DFT results

- In4P3Sb (space group P3m1, No. 156), on the lattice of In4As3Sb: GFN1-xTB (tight binding) modulus of rigidity (Hill average) 18.63 GPa, polycrystalline Young's modulus (Hill) 49.46 GPa, elastic stiffness c11 73.93 GPa, elastic stiffness c12 34.60 GPa, elastic stiffness c13 29.25 GPa, elastic stiffness c33 97.39 GPa
- Cr4N3 (space group I4/mmm, No. 139): PET-OMat-S (machine-learned potential) modulus of rigidity (Hill average) 113.6 GPa, polycrystalline Young's modulus (Hill) 274.9 GPa, elastic stiffness c11 423.8 GPa, elastic stiffness c12 9.81 GPa, elastic stiffness c13 33.14 GPa, elastic stiffness c33 420.1 GPa